Simulation summary

Crystal, Symmetry, Case, Method, Typical Mg–Mg nearest-neighbor distance [Å], Typical shortest Mg–Sc distance for each Mg atom [Å], Typical shortest Mg–Al distance for each Mg atom [Å], Typical Sc–Sc nearest-neighbor distance [Å], Typical shortest Sc–Al distance for each Sc atom [Å], Typical Al–Al nearest-neighbor distance [Å]
Al₃Sc, "Pm3̄m, #221", "magnesium atoms randomly occupying aluminum lattice sites, Al-site fraction 4%, overall site fraction 2.9/100", PBEsol, 5.20, 2.94, 2.89, 4.04, 2.87, 2.87